Ba2Zn2SeS3 [Pm]; GGA-PBEsol; avg. distance from Se to its 2 NNs: 2.483 Å; avg. distance from S to its 2 NNs: 2.359 Å
CdBe2Se3 [Cc]; HSE06; avg. distance from Se to its 2 NNs: 2.248 Å
diphosphorus triselenide [P21/c]; HSE06+D3; avg. distance from Se to its 2 NNs: 2.274 Å